Cd3In (space group Pm-3m) was studied in WC, where its wavenumber of the lowest-lying optical phonon at the Brillouin zone centre (negative if imaginary) equals 64.35 cm-1. Within MACE-MPA-0 (machine-learned potential), Co3PtNi4 (space group P4/mmm) is found to have a wavenumber of the lowest-lying optical phonon at the Brillouin zone centre (negative if imaginary) of 68.70 cm-1. Within PET-OMat-S (machine-learned potential), La4YZr3Bi2Sb2 (space group C2) is found to have a wavenumber of the lowest-lying optical phonon at the Brillouin zone centre (negative if imaginary) of 51.90 cm-1. Bi1 O3 Ti1 (space group No. 221) was studied in SevenNet-0 (machine-learned potential), where its wavenumber of the lowest-lying optical phonon at the Brillouin zone centre (negative if imaginary) equals -143.7 cm-1. Mn6CN2 (space group P-31m) was studied in r²SCAN (remark: doubtful), where its wavenumber of the lowest-lying optical phonon at the Brillouin zone centre (negative if imaginary) equals 190.9 cm-1. Within HSE06, ScPd6Te (space group P4/mmm) is found to have a wavenumber of the lowest-lying optical phonon at the Brillouin zone centre (negative if imaginary) of 61.56 cm-1. Within r²SCAN, Y3Tl (space group Pm-3m) (-1.5% biaxial strain in the (111) plane) is found to have a wavenumber of the lowest-lying optical phonon at the Brillouin zone centre (negative if imaginary) of 80.62 cm-1. Al4 As5 In2 P1 (space group No. 156) was studied in SevenNet-l3i5 (machine-learned potential), where its wavenumber of the lowest-lying optical phonon at the Brillouin zone centre (negative if imaginary) equals 34.04 cm-1. Cr1 Mg1 Rh2 (space group No. 123) was studied in PET-OMat-S (machine-learned potential), where its wavenumber of the lowest-lying optical phonon at the Brillouin zone centre (negative if imaginary) equals 131.6 cm-1. Within HSE06, Cu3 Ru2 Y1 (space group No. 191) is found to have a wavenumber of the lowest-lying optical phonon at the Brillouin zone centre (negative if imaginary) of -32.43 cm-1. Within MACE-MPA-0+D3(BJ) (machine-learned potential), TiS5 (space group Cmcm) is found to have a wavenumber of the lowest-lying optical phonon at the Brillouin zone centre (negative if imaginary) of -65.89 cm-1. Within PET-OMat-S (machine-learned potential), F6 Os1 Rb1 (space group No. 166) is found to have a wavenumber of the lowest-lying optical phonon at the Brillouin zone centre (negative if imaginary) of -57.13 cm-1. Within SevenNet-0 (machine-learned potential), C1 In1 Mn1 Ti1 (space group No. 186) is found to have a wavenumber of the lowest-lying optical phonon at the Brillouin zone centre (negative if imaginary) of 54.60 cm-1. Co3 Re1 (space group No. 194) was studied in SevenNet-0 (machine-learned potential), where its wavenumber of the lowest-lying optical phonon at the Brillouin zone centre (negative if imaginary) equals 68.34 cm-1. InScSe2 (space group P4/mmm) was studied in optPBE-vdW, where its wavenumber of the lowest-lying optical phonon at the Brillouin zone centre (negative if imaginary) equals 51.46 cm-1. Within MACE-MPA-0 (machine-learned potential), Hf1 Si4 Ta2 Ti1 (space group No. 47) is found to have a wavenumber of the lowest-lying optical phonon at the Brillouin zone centre (negative if imaginary) of -60.95 cm-1.